First-principles data

With PET-OMAD-S (machine-learned potential), we obtain for tetragonal Ta2NbRu in P4/mmm, tetragonal (-2.25% biaxial (100) strain at constant perpendicular cell length) (remark: without LO-TO splitting) a highest optical phonon frequency at Γ of 263 cm^-1.
Calculations on Zr4InAl in P-6m2 with LAK yield an E_f of -0.3 eV atom⁻¹.
With r2SCAN, we obtain for monoclinic Sn2Bi2S5 in Cm, monoclinic a calculated bandgap of 0.3 eV.
Calculations on rock-salt AgCl in Fm-3m (+1.6% uniaxial strain along [111]) with PBEsol yield a static k value of 12. When unstrained AgCl (cerargyrite, Fm-3m) is measured, the static permittivity is 12.3.
Calculations on trigonal Sc6Sn2N in P-3m1, trigonal with HSE06 yield an average DOS within approximately ±0.2 eV of the Fermi level of 0.957 states/eV per atom.
Calculations on Cu3SbS4 in P-43m with PBEsol yield a Poisson's ratio from the Hill-averaged bulk and shear moduli of 0.363, a longitudinal acoustic velocity (polycrystalline average) of 4.883 km s⁻¹, a v_t (polycrystal) of 2.266 km s⁻¹ and a Debye temperature derived from elastic moduli of 284.9 K.
With r2SCAN, we obtain for tetragonal LuScCu4O8 in I-4, tetragonal a volume of 10 Å³/atom.
With rVV10, we obtain for trigonal Hf3SSe5 in P3m1, trigonal a K_0 of 37 GPa.
Calculations on Ru2GaAl in Fm-3m with optB88-vdW yield an average DOS within approximately ±0.2 eV of the Fermi level of 0.862 states/eV per atom, a ⟨v_F⟩ of 4.878 10⁵ m/s, a directionally averaged bare plasma frequency of 6.974 eV and a ρ_0λ averaged over transport directions of 6.066 10⁻¹⁶ Ω m².
With Stillinger-Weber (force field), we obtain for Cd4HgS4Te in Imm2 (+1% biaxial strain in the (001) plane) a minimum optical phonon frequency ω_min at the Γ point (imaginary modes negative) of 50.35 cm^-1.
Calculations on MgIn2HfO6 in R3 (-1.5% uniaxial strain along [11-20]) with r2SCAN (remark: without LO-TO splitting) yield a highest optical phonon frequency at Γ of 675 cm^-1.
Calculations on rhombohedral ScInS2 in R-3m, rhombohedral with HSE06 yield a calculated bandgap of 0.8 eV.
Calculations on LaCuSnS3 in P21/m with HSE06 (remark: doubtful: this method may have relaxed the cell to another structure than the given one) yield a calculated bandgap of 2.3 eV.
With LDA, we obtain for orthorhombic Ru2CuPtO8 in Immm, orthorhombic an average DOS within approximately ±0.4 eV of the Fermi level of 0.630 states/eV per atom.
With PBEsol, we obtain for ZrMn2Ti3Nb3Au3 in Cmm2 an E_f of -0.2 eV atom⁻¹.
Calculations on orthorhombic CaZn3S4 in Amm2, orthorhombic with r2SCAN-L yield an electron effective mass of 0.20 m_0.